{"formula": "ordered ScSe0.25S0.75", "sg": "Cmmm, #65", "case": "(2 0 1) facet", "xc": "r2SCAN+rVV10", "WF [eV]": 2.78}